SevenNet-l3i5 (machine-learned potential) gives ZrRhGa (Pnma, No. 62) an incompressibility of 131 GPa.